crystal, symmetry, functional, result
SrRhGa, "P4/nmm, tetragonal", r2SCAN meta-GGA, plasma frequency 1.27 eV; rms Fermi velocity 2.59 ×10⁵ m/s; resistivity times mean free path 86.7 ×10⁻¹⁶ Ω m²; lowest plasma frequency 1.27 eV; highest plasma frequency 1.28 eV; resistivity times mean free path along best axis 85.4 ×10⁻¹⁶ Ω m²
CaCoC, "P21/c, monoclinic", r2SCAN meta-GGA, plasma frequency 1.49 eV; rms Fermi velocity 3.04 ×10⁵ m/s; resistivity times mean free path 72.7 ×10⁻¹⁶ Ω m²; lowest plasma frequency 0.52 eV; highest plasma frequency 1.80 eV; resistivity times mean free path along best axis 50.3 ×10⁻¹⁶ Ω m²
Lu4Ni13C4, "Cmmm, orthorhombic", r2SCAN meta-GGA, plasma frequency 2.11 eV; rms Fermi velocity 2.11 ×10⁵ m/s; resistivity times mean free path 25.6 ×10⁻¹⁶ Ω m²; lowest plasma frequency 1.91 eV; highest plasma frequency 2.29 eV; resistivity times mean free path along best axis 24.1 ×10⁻¹⁶ Ω m²
YMnRh2, "Fm-3m, cubic", r2SCAN meta-GGA, plasma frequency 4.56 eV; rms Fermi velocity 5.43 ×10⁵ m/s; resistivity times mean free path 13.7 ×10⁻¹⁶ Ω m²; spin polarisation of current -35 %
ScTi2Pt9, "P4/mmm, tetragonal", r2SCAN meta-GGA, plasma frequency 2.91 eV; rms Fermi velocity 3.93 ×10⁵ m/s; resistivity times mean free path 25.8 ×10⁻¹⁶ Ω m²; lowest plasma frequency 2.65 eV; highest plasma frequency 3.03 eV; resistivity times mean free path along best axis 24.3 ×10⁻¹⁶ Ω m²
Cu3Ag, "P63/mmc, hexagonal", r2SCAN meta-GGA, plasma frequency 8.39 eV; rms Fermi velocity 10.6 ×10⁵ m/s; resistivity times mean free path 7.84 ×10⁻¹⁶ Ω m²; lowest plasma frequency 8.12 eV; highest plasma frequency 8.89 eV; resistivity times mean free path along best axis 7.33 ×10⁻¹⁶ Ω m²
HfMnAu4, "C2/m, monoclinic", r2SCAN meta-GGA, plasma frequency 4.46 eV; rms Fermi velocity 6.56 ×10⁵ m/s; resistivity times mean free path 17.3 ×10⁻¹⁶ Ω m²; lowest plasma frequency 3.38 eV; highest plasma frequency 4.98 eV; resistivity times mean free path along best axis 14.2 ×10⁻¹⁶ Ω m²
Ba2TaS4, "I4/mmm, tetragonal", r2SCAN+rVV10, plasma frequency 2.61 eV; rms Fermi velocity 5.05 ×10⁵ m/s; resistivity times mean free path 40.6 ×10⁻¹⁶ Ω m²; lowest plasma frequency 0.29 eV; highest plasma frequency 3.19 eV; resistivity times mean free path along best axis 27.2 ×10⁻¹⁶ Ω m²
Sc3Mg8, "R-3m, rhombohedral", r2SCAN meta-GGA, plasma frequency 2.93 eV; rms Fermi velocity 3.69 ×10⁵ m/s; resistivity times mean free path 22.8 ×10⁻¹⁶ Ω m²; lowest plasma frequency 2.90 eV; highest plasma frequency 3.00 eV; resistivity times mean free path along best axis 22.3 ×10⁻¹⁶ Ω m²
Y4SbTe2Se, "P2/m, monoclinic", r2SCAN+rVV10, plasma frequency 3.61 eV; rms Fermi velocity 5.74 ×10⁵ m/s; resistivity times mean free path 23.0 ×10⁻¹⁶ Ω m²; lowest plasma frequency 3.13 eV; highest plasma frequency 3.92 eV; resistivity times mean free path along best axis 19.7 ×10⁻¹⁶ Ω m²
HoNiP, P63/mmc, r2SCAN meta-GGA, plasma frequency 3.64 eV; rms Fermi velocity 4.30 ×10⁵ m/s; resistivity times mean free path 17.0 ×10⁻¹⁶ Ω m²; lowest plasma frequency 3.20 eV; highest plasma frequency 3.84 eV; resistivity times mean free path along best axis 16.3 ×10⁻¹⁶ Ω m²
LaYRu2Zn, "Imm2, orthorhombic", r2SCAN meta-GGA, plasma frequency 3.58 eV; rms Fermi velocity 4.42 ×10⁵ m/s; resistivity times mean free path 18.0 ×10⁻¹⁶ Ω m²; lowest plasma frequency 3.21 eV; highest plasma frequency 4.00 eV; resistivity times mean free path along best axis 15.3 ×10⁻¹⁶ Ω m²